First-principles data

Q: What does PBE give for a (100)-oriented Ag2In5 surface (space group C2/m) (10.0 Å thick) (remark: doubtful: the cells may differ in a second way, such as a distortion that only some of them made, so their differences needn't come from the stated change)?
A: The work function is 3.81 eV.

Q: What does PBE give for a (11-20) thin film of Ca2N (calcium subnitride) (~9 Å thick, outermost Ca replaced by Mg) (remark: doubtful: the cell isn't fully relaxed)?
A: The work function is 3.20 eV.

Q: What does r²SCAN give for a (010)-oriented TiTaGe2 surface (space group Amm2) (7.5 Å thick)?
A: The work function is 3.71 eV.

Task: estimate the PBEsol result for a (100)-oriented monoclinic cobalt monogermanide surface (16.9 Å thick).
Answer: work function 4.57 eV

Q: What does PBE+D3(BJ) give for a sheet of VSnSe4 (space group P2/m) (2 layers)?
A: The work function is 5.42 eV.

Q: What does LDA give for a (111) thin film of Mg3Lu (~10 Å thick, outermost Lu replaced by Li)?
A: The work function is 3.69 eV.

Task: estimate the r²SCAN result for a (100)-oriented LaRhGe3 surface (space group I4mm) (4.5 Å thick).
Answer: work function 4.31 eV

Q: What does PBE give for a (10-11)-oriented Ga3Ge2 surface (space group R-3m) (7.9 Å thick)?
A: The work function is 4.13 eV.

Task: estimate the LDA result for a freestanding sheet of TiS2 (titanium disulphide) (space group P-3m1) (1 ML).
Answer: work function 5.98 eV

Q: What does PBEsol give for a (010) thin film of TiGe2 (titanium digermanide) (thickness ≈ 11 Å)?
A: The work function is 4.62 eV.

Q: What does PBEsol give for the (100) surface of LaScGe (space group I4/mmm) (6.5 Å film)?
A: The work function is 3.26 eV.

Q: What does PBE give for a (001) thin film of AuCu5 (~13 Å slab cut parallel to {111} of the cubic parent structure, with Mg occupying the outermost Cu sites)?
A: The work function is 3.61 eV.

Task: estimate the PBEsol result for a (100)-oriented TiNbO4 surface (space group I-4m2) (3.9 Å thick).
Answer: work function 3.97 eV

Task: estimate the PBEsol result for a (100)-oriented CoNi2Si6 surface (space group I4/mmm) (7.6 Å thick).
Answer: work function 4.81 eV

Q: What does PBE give for a (100) film of NbMnGe4 (about 8 Å thick ({001} on the underlying tetragonal axes), with Pb for the outermost Ge)?
A: The work function is 4.23 eV.

Q: What does PBE give for the (010) surface of Ni2GeSi (space group P21/m) (3.4 Å film)?
A: The work function is 4.56 eV.